Computed values

formula & symmetry & case & theory & remark & result \\
\hline
GeMg$_3$Rh$_3$ & #166 & indium incorporated on the magnesium sublattice, 1 in 12 & OFR2 & doubtful: it includes the strain energy of another functional's geometry & substitutional energy 0.23 eV \\
TiSi2-type Al$_2$Ru & - & (010) slab, 10.0 Å film & DFT-LDA & doubtful: it includes the strain energy of another functional's geometry & surface energy per unit area 2.68 J/m² \\